Calculated properties

Task: estimate the rev-vdW-DF2 result for CH3* on Cl-precovered Mo(321), 7.2 Cl nm⁻² (1.11 nm² cell).
Answer: d(C_ads–Mo_surf), shortest 2.29 angstrom and longest C-H bond length in the adsorbate 1.11 angstrom